gas-phase reaction Ir(Me-amd)3 + H2O → Ir(OH)(Me-amd)2 + HMe-amd, Me-amd: N,N'-dimethylacetamidinato
functional: transition-state theory on ωB97M-V//PBE0-D3(BJ)
remark: not checked against measurements; the saddle lies below the separated products; the barrier from the reactants' complex may be much higher
lg(k′/s⁻¹) at 200 °C and 100 Pa coreactant partial pressure, pseudo-first-order: -5.4
lg(k′/s⁻¹) at 300 °C and 100 Pa coreactant partial pressure, pseudo-first-order: -4.3
lg(k′/s⁻¹) at 400 °C and 100 Pa coreactant partial pressure, pseudo-first-order: -3.4

gas-phase reaction Si(nPr)(OMe)3 + H2O → Si(nPr)(OH)(OMe)2 + MeOH
functional: transition-state theory on PBE0-D3(BJ)
remark: not checked against measurements; the barrier from the reactants' complex may be much higher
lg(k′/s⁻¹) at 200 °C and 100 Pa coreactant partial pressure, pseudo-first-order: -9.3
lg(k′/s⁻¹) at 300 °C and 100 Pa coreactant partial pressure, pseudo-first-order: -7.4
lg(k′/s⁻¹) at 400 °C and 100 Pa coreactant partial pressure, pseudo-first-order: -6.0

gas-phase reaction Ru(iPr-amd)2(CO)2 + NH3 → Ru(NH2)(iPr-amd)(CO)2 + HiPr-amd, iPr-amd: N,N'-diisopropylacetamidinato
functional: transition-state theory on PBE0-D3(BJ)
remark: not checked against measurements; the saddle lies below the separated products; the barrier from the reactants' complex may be much higher
lg(k′/s⁻¹) at 200 °C and 100 Pa coreactant partial pressure, pseudo-first-order: -3.2
lg(k′/s⁻¹) at 300 °C and 100 Pa coreactant partial pressure, pseudo-first-order: -0.7
lg(k′/s⁻¹) at 400 °C and 100 Pa coreactant partial pressure, pseudo-first-order: 0.4

gas-phase reaction SiHCl3 + H2O → SiCl3(OH) + H2
functional: transition-state theory on ωB97M(2)//PBE0-D3(BJ)
remark: not checked against measurements; the barrier from the reactants' complex may be much higher
lg(k′/s⁻¹) at 200 °C and 100 Pa coreactant partial pressure, pseudo-first-order: -13.7
lg(k′/s⁻¹) at 300 °C and 100 Pa coreactant partial pressure, pseudo-first-order: -10.8
lg(k′/s⁻¹) at 400 °C and 100 Pa coreactant partial pressure, pseudo-first-order: -8.8

gas-phase reaction SiH2Me2 + H2O → SiHMe2(OH) + H2
functional: transition-state theory on ωB97M-V//PBE0-D3(BJ)
remark: not checked against measurements; the barrier from the reactants' complex may be much higher
lg(k′/s⁻¹) at 200 °C and 100 Pa coreactant partial pressure, pseudo-first-order: -13.5
lg(k′/s⁻¹) at 300 °C and 100 Pa coreactant partial pressure, pseudo-first-order: -10.6
lg(k′/s⁻¹) at 400 °C and 100 Pa coreactant partial pressure, pseudo-first-order: -8.6

the gas-phase reaction AlEt2Cl + HF → AlEt2F + HCl
functional: transition-state theory on r²SCAN-D4//PBE0-D3(BJ)
remark: not checked against measurements; the saddle lies below the separated products; the reactants first form a complex; the barrier from the reactants' complex may be much higher; at the collision or kT/h limit
lg(k′/s⁻¹) at 200 °C and 100 Pa coreactant partial pressure, pseudo-first-order: 7.0
lg(k′/s⁻¹) at 300 °C and 100 Pa coreactant partial pressure, pseudo-first-order: 6.9

gas-phase reaction MoCpMe(CO)3 + NH3 → MoMe(NH2)(CO)3 + CpH
functional: transition-state theory on r²SCAN-D4//PBE0-D3(BJ)
remark: not checked against measurements; the barrier from the reactants' complex may be much higher
lg(k′/s⁻¹) at 200 °C and 100 Pa coreactant partial pressure, pseudo-first-order: -18.0
lg(k′/s⁻¹) at 300 °C and 100 Pa coreactant partial pressure, pseudo-first-order: -14.3
lg(k′/s⁻¹) at 400 °C and 100 Pa coreactant partial pressure, pseudo-first-order: -11.8

gas-phase reaction WBr6 + H2 → WHBr5 + HBr
functional: transition-state theory on PBE0-D3(BJ)//ωB97M-V
remark: not checked against measurements
lg(k′/s⁻¹) at 200 °C and 100 Pa coreactant partial pressure, pseudo-first-order: -5.5
lg(k′/s⁻¹) at 300 °C and 100 Pa coreactant partial pressure, pseudo-first-order: -3.8
lg(k′/s⁻¹) at 400 °C and 100 Pa coreactant partial pressure, pseudo-first-order: -2.6